Computed values

crystal & case & method & remark & result \\
\hline
Si(100)-(2×1), with one Br on each dimer atom & etch step Br2(g) → Br (held as an anion, near the surface but with no covalent bond to it) + Br (on its neighbour Si and the site's own Si), with the surface's Si-Si (the named bond) parted (the first reaction of Br2 near the Si-Si back bond of (*Si)2SiBr2; once the site has reacted with 1 Br2), 1.18 nm² cell & HSE06-D3(BJ)//r²SCAN+rVV10 & r2SCAN+rVV10 missed its lab check on barriers; another bond may react more easily; includes the strain of a crowded layer; one ligand starts as a bridge to another atom & intrinsic activation energy (relative to the adsorbed reactant) 1.59 eV; E$_{TS}$ − E$_{separated}$ reactants 1.24 eV; barrier height for the reverse reaction 0.36 eV; effective activation energy E$_a$,eff (largest uphill climb from any state to a later one) 1.59 eV \\
hydroxylated α-cristobalite SiO$_2$(101) (4.9 OH/nm², single silanols) & etch step (*NH)2(*O)SiF + HCl(g) → (*NH)2SiClF + *OH (HCl breaking the Si-O back bond; NH in place of two of the site's O neighbours), 1.63 nm² supercell & r²SCAN+rVV10 & this method missed its lab check on barriers & energy barrier from the adsorbed reactants to the transition state 1.98 eV; energy of the transition state with respect to the infinitely separated reactants 1.48 eV; backward barrier 1.09 eV \\
amorphous phase of Ta$_2$O$_5$ & reaction Ta-O + NH3 → Ta-NH2 + H-O of one molecule with one Ta-O bond, reaction at the bond whose TS lies lowest of those examined & r²SCAN on r²SCAN+rVV10 geometries & barely checked against measurements; a learned potential made the glass; probably about 0.2 eV too low, to judge by coupled cluster on molecules; the search is unsure in glasses with a metal; the attacked bond doesn't fully break; a higher saddle may lie on the way & E$_{act}$ with respect to the molecule's most favorable state next to the bond 0.75 eV \\
hydroxylated bixbyite In2O3(111), with 3.4 bridging OH per nm² & reaction O-H* + MoO2Cl2 → O-MoO2Cl* + HCl (first ligand exchange), 1.78 nm² cell & r²SCAN+rVV10 & this method missed its lab check on barriers; a more strongly bound state lies off this path & activation barrier from the adsorbed state 0.75 eV; overall reaction barrier, maximum energy rise from any state to a subsequent state, including product desorption 0.97 eV \\